DFT results

formula; functional; interfacial energy [J/m2]
Pt3Si/AlGaAs2 (001); r²SCAN; 0.09
ZrSi2/In2AsP (001); r²SCAN; -0.08
WNi4 on diamond(001); r²SCAN; 3.02
Ta3Au/AlN (000-1); r²SCAN; 2.17
Al/O-terminated diamond (100); r²SCAN; -5.18
Ag/GaP (100); r²SCAN; 1.05
CoSi2/H-terminated diamond (100); r²SCAN; 2.12
Pt on H-terminated diamond(110); r²SCAN; 0.82